## amorphous form of Ga₂O₃, Ga atom (bonded to 4 O; 2.94 Å from the defect) at interstitial H (charge -1; as a hydroxyl; nearest metals Ga at 2.4 Å, Ga at 2.5 Å, Ga at 2.7 Å, Ga at 2.7 Å and Ga at 2.8 Å)
r2SCAN results
remark: not checked against measurements; a learned potential made the glass; metals trap two of the electrons; without the cell's charged background, about 0.2 eV higher per unit of positive charge; with the core hole its sign may differ
initial-state Ga 1s binding energy relative to the average for gallium in the defect-free film: -0.41 eV
Ga 1s binding energy shift in the initial-state approximation, relative to the same atom without the defect: 0.15 eV

## amorphous Ga-Zn oxide (Ga:Zn = 1:2), Ga atom (with a share of the trapped electrons; neighbours O at 1.90, 1.93, 2.16 and 2.19 Å; nearest metal Zn at 2.78 Å; 1.78 Å from the defect) at an O vacancy with one H 2.4 Å away (charge -1; as H on metal; the missing O was bonded to 1 Ga and 3 Zn; the metals nearest to the vacant site are Zn at 1.6 Å, Ga at 1.8 Å, Zn at 2.0 Å, Zn at 2.5 Å and Zn at 3.5 Å)
r2SCAN results
remark: not checked against measurements; a learned potential made the glass; metals trap two of the electrons, and in HSE06 such forms are almost never as stable as charge +1; without the cell's charged background, about 0.2 eV higher per unit of positive charge; with the core hole its sign may differ
initial-state Ga 1s binding energy relative to the average for gallium in the defect-free film: 0.43 eV
Ga 1s binding energy shift in the initial-state approximation, relative to the same atom without the defect: -0.01 eV

## amorphous In-Ga mixed oxide with a molar In-to-Ga ratio of 1:5, Ga atom (bonded to 5 O; 3.91 Å from the defect) at interstitial H (charge -1; as H on metal; nearest metals Ga at 1.6 Å, Ga at 2.1 Å, In at 2.9 Å, Ga at 3.0 Å and Ga at 3.0 Å)
r2SCAN results
remark: not checked against measurements; a learned potential made the glass; usually not the lowest form at this charge; without the cell's charged background, about 0.2 eV higher per unit of positive charge; with the core hole its sign may differ
initial-state Ga 1s binding energy relative to the average for gallium in the defect-free film: -0.26 eV
Ga 1s binding energy shift in the initial-state approximation, relative to the same atom without the defect: -0.02 eV

## amorphous In-Ga mixed oxide with a molar In-to-Ga ratio of 2:1, Ga atom (bonded to 5 O; 3.79 Å from the defect) at an O vacancy (charge 0; the missing O was bonded to 4 In; nearest metals In at 1.8 Å, In at 1.9 Å, In at 2.4 Å, In at 2.5 Å and Ga at 3.5 Å)
r2SCAN results
remark: not checked against measurements; a learned potential made the glass; with the core hole its sign may differ
initial-state Ga 1s binding energy relative to the average for gallium in the defect-free film: 0.05 eV
Ga 1s binding energy shift in the initial-state approximation, relative to the same atom without the defect: 0.13 eV

## amorphous Ga-Zn mixed oxide with a molar Ga-to-Zn ratio of 1:1, Ga atom (neighbours O at 1.81, 1.89 and 1.90 Å; H at 1.62 Å; nearest metal Zn at 3.05 Å; 1.62 Å from the defect) at an O vacancy holding one H (charge +1; as H on metal; the missing O was bonded to 2 Ga and 1 Zn; nearest metals Ga at 1.8 Å, Zn at 2.1 Å, Ga at 2.8 Å, Zn at 2.9 Å and Ga at 3.2 Å)
r2SCAN results
remark: not checked against measurements; a learned potential made the glass; without the cell's charged background, about 0.2 eV higher per unit of positive charge; with the core hole its sign may differ
initial-state Ga 1s binding energy relative to the average for gallium in the defect-free film: 0.57 eV
Ga 1s binding energy shift in the initial-state approximation, relative to the same atom without the defect: 0.35 eV

## amorphous In-Ga-Zn oxide (In:Ga:Zn = 2:3:1), Ga atom (bonded to 5 O; 2.43 Å from the defect) at interstitial H (charge -1; as a hydroxyl; nearest metals Ga at 2.3 Å, Ga at 2.4 Å, In at 2.7 Å, In at 2.8 Å and In at 3.0 Å)
r2SCAN results
remark: not checked against measurements; a learned potential made the glass; metals trap two of the electrons, and in HSE06 such forms are almost never as stable as charge +1; includes a lasting rearrangement of the glass; without the cell's charged background, about 0.2 eV higher per unit of positive charge; with the core hole its sign may differ
initial-state Ga 1s binding energy relative to the average for gallium in the defect-free film: -0.28 eV
Ga 1s binding energy shift in the initial-state approximation, relative to the same atom without the defect: 0.12 eV

## amorphous In-Ga-Zn-O (In:Ga:Zn = 2:1:1), Ga atom (bonded to 5 O; 3.51 Å from the defect) at an O vacancy (charge +2; the missing O was bonded to 2 Ga and 1 Zn; nearest metals Ga at 1.8 Å, Zn at 1.9 Å, Ga at 2.7 Å, Ga at 2.7 Å and Ga at 3.4 Å)
r2SCAN results
remark: not checked against measurements; a learned potential made the glass; without the cell's charged background, about 0.2 eV higher per unit of positive charge; with the core hole its sign may differ
initial-state Ga 1s binding energy relative to the average for gallium in the defect-free film: 0.11 eV
Ga 1s binding energy shift in the initial-state approximation, relative to the same atom without the defect: -0.03 eV

## amorphous In-Ga-Zn-O (In:Ga:Zn = 1:2:1), Ga atom (bonded to 4 O; to 5 O without the defect; 2.28 Å from the defect) at an O vacancy (charge +2; the missing O was bonded to 1 In, 2 Ga and 1 Zn; nearest metals In at 2.2 Å, Ga at 2.3 Å, Ga at 2.3 Å, Zn at 2.4 Å and Ga at 3.2 Å)
r2SCAN results
remark: not checked against measurements; a learned potential made the glass; includes a lasting rearrangement of the glass; without the cell's charged background, about 0.2 eV higher per unit of positive charge; with the core hole its sign may differ
initial-state Ga 1s binding energy relative to the average for gallium in the defect-free film: 0.66 eV
Ga 1s binding energy shift in the initial-state approximation, relative to the same atom without the defect: 0.25 eV

## amorphous In-Ga-Zn-O (In:Ga:Zn = 3:2:1), Ga atom (bonded to 4 O; to 5 O without the defect; 2.76 Å from the defect) at an O vacancy holding two H (charge +2; as one H on metal and a hydroxyl; the missing O was bonded to 1 In, 1 Ga and 1 Zn; nearest metals Zn at 1.9 Å, Ga at 1.9 Å, In at 2.3 Å, Ga at 3.3 Å and In at 3.7 Å)
r2SCAN results
remark: not checked against measurements; a learned potential made the glass; without the cell's charged background, about 0.2 eV higher per unit of positive charge; with the core hole its sign may differ
initial-state Ga 1s binding energy relative to the average for gallium in the defect-free film: 0.18 eV
Ga 1s binding energy shift in the initial-state approximation, relative to the same atom without the defect: 0.11 eV

## amorphous Ga-Zn mixed oxide with a molar Ga-to-Zn ratio of 2:1, Ga atom (with a share of the trapped electrons; neighbours O at 1.85, 1.90 and 1.93 Å; nearest metal Ga at 2.53 Å; 3.07 Å from the defect) at an O vacancy holding one H (charge -1; as H on metal; the missing O was bonded to 2 Ga and 1 Zn; nearest metals Ga at 1.8 Å, Ga at 1.9 Å, Ga at 3.1 Å, Ga at 3.1 Å and Zn at 3.3 Å)
r2SCAN results
remark: not checked against measurements; a learned potential made the glass; metals trap two of the electrons; without the cell's charged background, about 0.2 eV higher per unit of positive charge; with the core hole its sign may differ
initial-state Ga 1s binding energy relative to the average for gallium in the defect-free film: -0.03 eV
Ga 1s binding energy shift in the initial-state approximation, relative to the same atom without the defect: 0.19 eV

## amorphous In-Ga mixed oxide with a molar In-to-Ga ratio of 3:1, Ga atom (bonded to 4 O; 3.77 Å from the defect) at an O vacancy (charge +2; the missing O was bonded to 3 In and 1 Ga; nearest metals In at 2.1 Å, Ga at 2.4 Å, In at 2.5 Å, In at 2.7 Å and Ga at 3.3 Å)
r2SCAN results
remark: not checked against measurements; a learned potential made the glass; without the cell's charged background, about 0.2 eV higher per unit of positive charge; with the core hole its sign may differ
initial-state Ga 1s binding energy relative to the average for gallium in the defect-free film: 0.15 eV
Ga 1s binding energy shift in the initial-state approximation, relative to the same atom without the defect: 0.04 eV

## amorphous In-Ga mixed oxide with a molar In-to-Ga ratio of 1:2, Ga atom (bonded to 5 O; 3.36 Å from the defect) at an O vacancy (charge +2; the missing O was bonded to 2 In and 1 Ga; nearest metals Ga at 2.0 Å, In at 2.1 Å, In at 2.5 Å, In at 3.0 Å and In at 3.2 Å)
r2SCAN results
remark: not checked against measurements; a learned potential made the glass; without the cell's charged background, about 0.2 eV higher per unit of positive charge; with the core hole its sign may differ
initial-state Ga 1s binding energy relative to the average for gallium in the defect-free film: 0.41 eV
Ga 1s binding energy shift in the initial-state approximation, relative to the same atom without the defect: 0.40 eV

## amorphous Ga-Zn mixed oxide with a molar Ga-to-Zn ratio of 5:1, Ga atom (bonded to 5 O; 3.86 Å from the defect) at interstitial H (charge -1; as H on metal; nearest metals Ga at 1.6 Å, Zn at 2.0 Å, Ga at 3.1 Å, Zn at 3.1 Å and Zn at 3.2 Å)
r2SCAN results
remark: not checked against measurements; a learned potential made the glass; usually not the lowest form at this charge; includes a lasting rearrangement of the glass; without the cell's charged background, about 0.2 eV higher per unit of positive charge; with the core hole its sign may differ
initial-state Ga 1s binding energy relative to the average for gallium in the defect-free film: 0.03 eV
Ga 1s binding energy shift in the initial-state approximation, relative to the same atom without the defect: -0.06 eV

## amorphous In-Ga mixed oxide with a molar In-to-Ga ratio of 1:1, Ga atom (bonded to 4 O; 2.72 Å from the defect) at interstitial H (charge +1; as a hydroxyl; nearest metals In at 2.5 Å, Ga at 2.5 Å, Ga at 2.7 Å, Ga at 3.1 Å and Ga at 3.1 Å)
r2SCAN results
remark: not checked against measurements; a learned potential made the glass; includes a lasting rearrangement of the glass; without the cell's charged background, about 0.2 eV higher per unit of positive charge; with the core hole its sign may differ
initial-state Ga 1s binding energy relative to the average for gallium in the defect-free film: 0.02 eV
Ga 1s binding energy shift in the initial-state approximation, relative to the same atom without the defect: -0.06 eV

## amorphous In-Ga-Zn-O (In:Ga:Zn = 1:3:2), Ga atom (bonded to 5 O; 3.68 Å from the defect) at an O vacancy with one H 3.9 Å away (charge -1; as H on metal; the missing O was bonded to 1 Ga and 3 Zn; the metals nearest to the vacant site are Ga at 1.6 Å, Zn at 1.6 Å, Ga at 2.0 Å, Ga at 3.2 Å and Ga at 3.3 Å)
r2SCAN results
remark: not checked against measurements; a learned potential made the glass; it may ionize in a larger cell; metals trap two of the electrons, and in HSE06 such forms are almost never as stable as charge +1; without the cell's charged background, about 0.2 eV higher per unit of positive charge; with the core hole its sign may differ
initial-state Ga 1s binding energy relative to the average for gallium in the defect-free film: -0.24 eV
Ga 1s binding energy shift in the initial-state approximation, relative to the same atom without the defect: -0.16 eV

## amorphous InGaZnO₄ cooled from the melt at 3 K/ps, Ga atom (bonded to 4 O; 3.19 Å from the defect) at an O vacancy holding one H (charge -1; as H on metal; the missing O was bonded to 1 In, 1 Ga and 1 Zn; nearest metals Ga at 1.6 Å, In at 1.9 Å, Zn at 1.9 Å, Ga at 3.2 Å and In at 3.5 Å)
r2SCAN results
remark: not checked against measurements; a learned potential made the glass; metals trap two of the electrons, and in HSE06 such forms are almost never as stable as charge +1; includes a lasting rearrangement of the glass; without the cell's charged background, about 0.2 eV higher per unit of positive charge; with the core hole its sign may differ
initial-state Ga 1s binding energy relative to the average for gallium in the defect-free film: 0.11 eV
Ga 1s binding energy shift in the initial-state approximation, relative to the same atom without the defect: -0.04 eV